{"compound": "a-InZnO (In:Zn = 1:2)", "system": "O atom (bonded to 1 In and 3 Zn; 3.24 Å from the defect) at interstitial H (charge -1; as a hydroxyl; nearest metals In at 2.5 Å, In at 2.6 Å, In at 2.8 Å, In at 2.9 Å and In at 3.3 Å)", "method": "LAK on r2SCAN geometries", "remark": "such values missed their lab check; a learned potential made the glass; metals trap two of the electrons, and in HSE06 such forms are almost never as stable as charge +1; includes a lasting rearrangement of the glass", "¹⁷O quadrupolar coupling constant C_Q [MHz]": -2.79}
{"compound": "a-InZnO (In:Zn = 1:1)", "system": "O atom (bonded to 1 In and 3 Zn at 1.92 to 2.14 Å), defect-free quenched configuration #7", "method": "LAK on r2SCAN geometries", "remark": "such values missed their lab check; a learned potential made the glass", "¹⁷O quadrupolar coupling constant C_Q [MHz]": 2.27}